Computed values

| crystal | case | method | remark | quadrupole coupling C_Q of ¹⁷O [MHz] |
|---|---|---|---|---|
| amorphous InGaZnO4 (cooled at 270 K/ps) | O atom (bonded to 1 Ga and 2 Zn; 3.01 Å from the defect) at an O vacancy holding one H (charge -1; as H on metal; the missing O was bonded to 2 In and 2 Ga; nearest metals Ga at 2.1 Å, In at 2.4 Å, Ga at 2.4 Å, In at 2.8 Å and In at 3.2 Å) | LAK on r2SCAN geometries | such values missed their lab check; a learned potential made the glass; it may ionize in a larger cell; metals trap two of the electrons, and in HSE06 such forms are almost never as stable as charge +1; includes a lasting rearrangement of the glass | 4.26 |